A tantalum atom occupying a magnesium lattice site (4-fold site) in magnesium orthosilicate (Mg<sub>2</sub>SiO<sub>4</sub>) in Cmc2<sub>1</sub> (1 in every 12 substituted) was studied in DFT (PBEsol), where its substitution energy E<sub>sub</sub> equals 4.87 eV.

Within DFT (PBEsol), RuRh<sub>5</sub>Al<sub>6</sub> in Immm is found to have a mean atomic volume of 13.1 A^3/atom.

lithium metathioborate (LiBS<sub>2</sub>) in I-42d was studied in DFT (PBEsol), where its elastic stiffness constant C<sub>33</sub> equals 83.31 GPa, its elastic stiffness constant C<sub>44</sub> equals 58.07 GPa, its maximum phonon frequency at Γ (simulation cell) equals 693.5 1/cm, its ν (Hill average) equals 0.280, its polycrystalline longitudinal elastic wave velocity v<sub>l</sub> equals 7.229 km/s and its v<sub>t</sub> (polycrystal) equals 3.993 km/s.

Within r2SCAN+rVV10, an antimony atom occupying a tin lattice site in ZnAl<sub>2</sub>SnO<sub>6</sub> in R3 (1 in every 4 substituted) is found to have a total magnetization of the cell of 1 μ_B and a largest on-site spin moment of 0.188 μ_B.

Within DFT (PBEsol), a fluorine atom occupying an oxygen lattice site (2-fold site) in WInO<sub>4</sub> in P2<sub>1</sub>/c (1 in every 16 substituted) is found to have a mean density of states in a window of roughly ±0.4 eV centred on E<sub>F</sub> of 0.414 states/eV per atom.

A neutral Zn vacancy (6-fold site) in MgZn2WO6 in R3 (40-atom cell, from the pure elements) was studied in r2SCAN meta-GGA (remark: doubtful: it includes the strain energy of another functional's geometry), where its defect formation enthalpy ΔH<sub>f</sub> equals 5.43 eV.

The (100) surface of V3Ga2 in P4/mbm (6.5 Å film) was studied in HSE06 hybrid DFT, where its mean density of states in a window of roughly ±0.2 eV centred on E<sub>F</sub> equals 0.595 states/eV per atom.

NiCu<sub>2</sub>Al in I4/mmm was studied in HSE06 hybrid DFT, where its mean density of states in a window of roughly ±0.2 eV centred on E<sub>F</sub> equals 0.302 states/eV per atom and its avg. Fermi velocity v<sub>F</sub> equals 10.06 10⁵ m/s.

The (010) surface of GaAlB2P4 in Cm (8.7 Å film) was studied in r2SCAN+D3(BJ)-ATM, where its surface energy σ equals 1.14 J m⁻².

Within SOGGA11, a sodium atom occupying a gallium lattice site in zincblende gallium(III) arsenide in F-43m (1 in every 16 substituted) (remark: doubtful: it includes the strain energy of another functional's geometry) is found to have a substitution energy E<sub>sub</sub> of 2.73 eV.

Within LC-ωPBE, neutral interstitial phosphorus in In<sub>2</sub>Al<sub>3</sub>P<sub>2</sub>As<sub>3</sub> in C2 (30-atom supercell) is found to have a calculated largest E<sub>g</sub> near the Fermi energy of 5.262 eV, a calculated HOMO-LUMO gap of 5.262 eV, a total magnetization of the cell of 1 μ_B and a largest on-site spin moment of 0.346 μ_B.

Al<sub>4</sub>PAsSb<sub>2</sub> in P3m1 was studied in r2SCAN+SOC (remark: doubtful: it includes the strain energy of another functional's geometry), where its heat of formation equals -0.40 eV atom⁻¹.